First-principles data

PBEsol run on Pt2GaBi (space group #59), -3% biaxial strain in the (001) plane, other dimensions held finished: density of states N(E) averaged over approximately E_F ± 0.2 eV = 0.361 states/eV per atom, energy difference ΔE with respect to the unstrained lattice = 40.33 meV atom⁻¹, mean in-plane stress (negative in compression) = -11.78 GPa